{"formula": "Ba2CrO3Cl", "sg": "P4/nmm", "xc": "r2SCAN+U shifted to the HSE06 gap", "direct absorption onset at α = 1 μm⁻¹ [eV]": 3.38, "calculated optical absorption onset relative to Eg [eV]": 0.03, "direct absorption onset at α = 10 μm⁻¹ [eV]": 3.91, "absorption coefficient at 589 nm from direct transitions [per μm]": 0.00, "ideal solar cell efficiency for a 0.5 μm thick absorber with direct absorption only [%]": 1.8}
{"formula": "Cs₂BaPa₂O₇", "sg": "I4/mmm", "xc": "r2SCAN shifted to the HSE06 gap + spin-orbit coupling", "direct absorption onset at α = 1 μm⁻¹ [eV]": 5.04, "calculated optical absorption onset relative to Eg [eV]": 0.57, "direct absorption onset at α = 10 μm⁻¹ [eV]": 5.83, "absorption coefficient at 589 nm from direct transitions [per μm]": 0.00, "ideal solar cell efficiency for a 0.5 μm thick absorber with direct absorption only [%]": 0.0}
{"formula": "Cs₂NaAu₃F₁₂", "sg": "R3̄", "xc": "r2SCAN shifted to the HSE06 gap", "direct absorption onset at α = 1 μm⁻¹ [eV]": 4.80, "calculated optical absorption onset relative to Eg [eV]": 0.07, "direct absorption onset at α = 10 μm⁻¹ [eV]": 6.68, "absorption coefficient at 589 nm from direct transitions [per μm]": 0.00, "ideal solar cell efficiency for a 0.5 μm thick absorber with direct absorption only [%]": 0.0}
{"formula": "Cs₂TlIBr₂", "sg": "I4/mmm", "xc": "r2SCAN+rVV10 shifted to the HSE06 gap", "direct absorption onset at α = 1 μm⁻¹ [eV]": 3.53, "calculated optical absorption onset relative to Eg [eV]": 0.00, "direct absorption onset at α = 10 μm⁻¹ [eV]": 4.22, "absorption coefficient at 589 nm from direct transitions [per μm]": 0.00, "ideal solar cell efficiency for a 0.5 μm thick absorber with direct absorption only [%]": 1.1}
{"formula": "Ca₂ZnO₃", "sg": "Cmc2₁", "xc": "r2SCAN shifted to the HSE06 gap", "direct absorption onset at α = 1 μm⁻¹ [eV]": 4.25, "calculated optical absorption onset relative to Eg [eV]": 0.18, "direct absorption onset at α = 10 μm⁻¹ [eV]": 5.17, "absorption coefficient at 589 nm from direct transitions [per μm]": 0.00, "ideal solar cell efficiency for a 0.5 μm thick absorber with direct absorption only [%]": 0.0}
{"formula": "S₂I₂O₁₁", "sg": "Pna2₁", "xc": "r2SCAN+rVV10 shifted to the HSE06 gap", "direct absorption onset at α = 1 μm⁻¹ [eV]": 4.39, "calculated optical absorption onset relative to Eg [eV]": 0.03, "direct absorption onset at α = 10 μm⁻¹ [eV]": 4.50, "absorption coefficient at 589 nm from direct transitions [per μm]": 0.00, "ideal solar cell efficiency for a 0.5 μm thick absorber with direct absorption only [%]": 0.0}
{"formula": "C₅H₅N₃O", "sg": "P2₁/c", "xc": "r2SCAN+rVV10 shifted to the HSE06 gap", "direct absorption onset at α = 1 μm⁻¹ [eV]": 4.44, "calculated optical absorption onset relative to Eg [eV]": 0.22, "direct absorption onset at α = 10 μm⁻¹ [eV]": 5.16, "absorption coefficient at 589 nm from direct transitions [per μm]": 0.00, "ideal solar cell efficiency for a 0.5 μm thick absorber with direct absorption only [%]": 0.0}
{"formula": "CsPb₃Cl₇", "sg": "C2/m", "xc": "r2SCAN+rVV10 shifted to the HSE06 gap", "direct absorption onset at α = 1 μm⁻¹ [eV]": 4.21, "calculated optical absorption onset relative to Eg [eV]": 0.22, "direct absorption onset at α = 10 μm⁻¹ [eV]": 4.36, "absorption coefficient at 589 nm from direct transitions [per μm]": 0.00, "ideal solar cell efficiency for a 0.5 μm thick absorber with direct absorption only [%]": 0.0}
{"formula": "MoTeO6", "sg": "R-3", "xc": "r2SCAN shifted to the HSE06 gap", "direct absorption onset at α = 1 μm⁻¹ [eV]": 3.38, "calculated optical absorption onset relative to Eg [eV]": 0.51, "direct absorption onset at α = 10 μm⁻¹ [eV]": 3.49, "absorption coefficient at 589 nm from direct transitions [per μm]": 0.00, "ideal solar cell efficiency for a 0.5 μm thick absorber with direct absorption only [%]": 1.5}
{"formula": "C₃₂H₂₀Co₂N₂O₈", "sg": "C2/m", "xc": "r2SCAN+rVV10 shifted to the HSE06 gap", "direct absorption onset at α = 1 μm⁻¹ [eV]": 2.85, "calculated optical absorption onset relative to Eg [eV]": 0.02, "direct absorption onset at α = 10 μm⁻¹ [eV]": 2.93, "absorption coefficient at 589 nm from direct transitions [per μm]": 0.00, "ideal solar cell efficiency for a 0.5 μm thick absorber with direct absorption only [%]": 4.9}
{"formula": "K₂Mn₃Cl₈", "sg": "R3̄m", "xc": "r2SCAN+U+rVV10 shifted to the HSE06 gap", "direct absorption onset at α = 1 μm⁻¹ [eV]": 6.10, "calculated optical absorption onset relative to Eg [eV]": 1.20, "direct absorption onset at α = 10 μm⁻¹ [eV]": 6.67, "absorption coefficient at 589 nm from direct transitions [per μm]": 0.00, "ideal solar cell efficiency for a 0.5 μm thick absorber with direct absorption only [%]": 0.0}
{"formula": "K₂Na₂US₄", "sg": "C2/m", "xc": "r2SCAN+rVV10 shifted to the HSE06 gap", "direct absorption onset at α = 1 μm⁻¹ [eV]": 3.09, "calculated optical absorption onset relative to Eg [eV]": 0.22, "direct absorption onset at α = 10 μm⁻¹ [eV]": 3.89, "absorption coefficient at 589 nm from direct transitions [per μm]": 0.00, "ideal solar cell efficiency for a 0.5 μm thick absorber with direct absorption only [%]": 2.1}